DFT results

Task: estimate the DFT-r2SCAN result for PdCuAu (space group Cmcm).
Answer: avg. Bader charge (Pd) -0.13 e, avg. Bader charge (Cu) 0.22 e and avg. Bader charge (Au) -0.10 e

Task: estimate the DFT-r2SCAN result for ZrPd₉Au₂ (space group P4/mmm).
Answer: L* 80, CIELAB a* -1, CIELAB b* 2 and metric chroma C*_ab 2

Q: What does DFT-r2SCAN give for CrPd₆Ag (space group P4/mmm)?
A: The elastic modulus c11 is 203 GPa, the elastic modulus c12 is 146 GPa, the elastic modulus c13 is 143 GPa, the elastic modulus c33 is 202 GPa, the elastic modulus c44 is 72.1 GPa and the elastic modulus c66 is 78.4 GPa.

Task: estimate the DFT-r2SCAN result for Ac2H2TeSe (space group P-3m1).
Answer: mean atomic volume 23.8 Å³/atom

Q: What does DFT-r2SCAN give for Li₁₃In₃ (space group Fd3̄m)?
A: The small-sphere absorption in water over the 400–700 nm range is 37 μm²/μm³ and the small-sphere absorption in water over the 700–1350 nm range is 2.6 μm²/μm³.

Q: What does DFT-r2SCAN give for Hf2Rh3Al (space group P-3m1)?
A: The imaginary dielectric function ε_2 (interband only) at 0.5 eV is 104, the imaginary dielectric function ε_2 (interband only) at 0.75 eV is 46, the imaginary dielectric function ε_2 (interband only) at 1 eV is 26, the imaginary dielectric function ε_2 (interband only) at 1.25 eV is 22, the imaginary dielectric function ε_2 (interband only) at 1.5 eV is 20 and the imaginary dielectric function ε_2 (interband only) at 2 eV is 14.

Q: What does r2SCAN+rVV10 give for CdCON₂H₄Cl₂ (space group P1̄)?
A: The electron occupation of the 2p subshell per nitrogen atom is 4.2, the occupied N 2p band center relative to the valence band maximum is -4.56 eV, the electron occupation of the 1s subshell per hydrogen atom is 0.5, the occupied H 1s band center relative to the valence band maximum is -7.05 eV, the electron occupation of the 3p subshell per chlorine atom is 5.7 and the occupied Cl 3p band center relative to the valence band maximum is -1.74 eV.

Q: What does r2SCAN+rVV10 give for RbTlNpSe₃ (space group P2₁/m)?
A: The max. atomic-sphere spin moment m_s is 3.03 μ_B.